## β-N$_4$Si$_3$ [P6$_3$/m, No. 176], interstitial Ti, charge 0, spin 1, about Ci symmetry, nucleus: N with 3 Si at 1.73 Å, 3.31 Å from the atom with the most spin, mean of 2 alike
PBEsol on HSE06 geometries results
remark: this charge is never the stable one
¹⁴N Fermi contact hyperfine constant: 3.56 MHz
b(¹⁴N) in A∥ = a + 2b: 0.37 MHz
¹⁴N quadrupole coupling constant e²qQ/h: -2.13 MHz
N↑ − N↓ in the atom's Voronoi cell: 0.030 electrons